Calculated properties

dimerized Si(100) slab (2×1 reconstruction, one terminal H per dimer atom), band of the antisymmetric deformation of CH3 bonded to Si (6 modes per cell) at the reacting site after the step Si-H* + SiMe3Cl → Si-SiMe3* + HCl, slab model with a cell area of 1.2 nm² | PBEsol (remark: not checked against measurements; the product may have lower forms; rough, from few k-points) | infrared intensity per cell, sum of the two in-plane polarizations 64 km/mol